Compound, Symmetry, System, Method, Remark, Smallest-magnitude principal value of the ¹⁷O hyperfine tensor [MHz], ¹⁷O HFC principal value Aii (second largest in magnitude) [MHz], Largest-magnitude principal value of the ¹⁷O hyperfine tensor [MHz], Core spin-polarisation contribution to A_iso(¹⁷O) [MHz]
alpha-quartz silica, -, "F–B defect pair (F_i–B_Si), charge -1, spin 1/2, about C1 symmetry, nucleus: O with 2 Si at 1.66 to 1.84 Å, part of the defect and with the most spin", HSE06, -, 75.9, 76.3, -184, 74.1
beta-gallium(III) oxide, C2/m, "C in an interstitial position, charge +3, spin 1/2, about Cs symmetry, nucleus: O with 1 C at 1.35 Å and 1 Ga at 1.96 Å, 1.35 Å from the atom with the most spin", HSE06, this charge is never the stable one, -36.8, -37.6, -72.1, 6.94
rutile (titanium dioxide), -, "Fe dopant on a Ti site, charge +2, spin 2, about Cs symmetry, nucleus: O with 1 Fe at 1.90 Å and 2 Ti at 1.95 to 2.00 Å, 1.9 Å from the atom with the most spin, mean of 2 alike", HSE06, -, -2.59, 3.92, -8.98, 1.47
monoclinic HfO2, P21/c, "interstitial Hf, charge -1, spin 1/2, about C1 symmetry, nucleus: O with 5 Hf at 2.12 to 2.30 Å, 2.19 Å from the atom with the most spin", HSE06, -, -12.5, -13.0, -16.1, 0.21
α-aluminum oxide, -, "native O interstitial, charge +1, spin 1/2, about C1 symmetry, nucleus: O with 4 Al at 1.87 to 1.99 Å, 2.34 Å from the atom with the most spin", HSE06, -, -0.11, -0.17, -20.8, 5.37
monoclinic zirconium dioxide, -, "Ti dopant on a Zr site, charge +1, spin 1/2, about C1 symmetry, nucleus: O with 3 Zr at 2.03 to 2.21 Å, 2.78 Å from the atom with the most spin", HSE06, "a lower, rearranged state exists", -0.10, -0.49, -19.4, 5.30
ordered Hf0.5Zr0.5O2, Pc, "C dopant on an O site, polar orthorhombic phase, Hf and Zr in alternate (001) planes, charge +1, spin 1/2, on the O site with 2 Hf and 2 Zr at a mean 2.19 Å, about C1 symmetry, nucleus: O with 1 C at 1.43 Å, 2 Zr at 2.14 to 2.17 Å and 2 Hf at 2.72 to 2.75 Å, 1.43 Å from the atom with the most spin", HSE06, this charge is never the stable one, 5.54, 7.68, -51.1, 14.9
zircon-type hafnium silicate, -, "O vacancy defect, charge -1, spin 1/2, about Cs symmetry, nucleus: O with 1 Si at 1.69 Å and 2 Hf at 2.09 to 2.23 Å, 3.94 Å from the atom with the most spin, mean of 2 alike", HSE06, this charge is never the stable one, -9.61, -9.92, -14.4, 0.79
InGaZnO4 (IGZO), P2/m, "vacancy–W defect pair (Vac_Ga–W_In), Ga and Zn ordered in rows, charge +2, spin 1, on the In site with 6 O at a mean 2.19 Å, about C1 symmetry, nucleus: O with 2 Zn at 1.96 to 1.97 Å and 1 Ga at 2.16 Å, with the most spin", HSE06, -, 39.9, 40.1, -154, 55.3